DFT results

- monoclinic K₂ScUS₄ (space group No. 10): r2SCAN E_form -1.90 eV atom⁻¹
- RbTlCeF6 (space group P42nm): r2SCAN E_form -3.31 eV atom⁻¹
- Ca3Ag3Au (space group R-3): r2SCAN E_form -0.41 eV atom⁻¹
- cubic Laves phase TmIr₂: r2SCAN E_form -0.93 eV atom⁻¹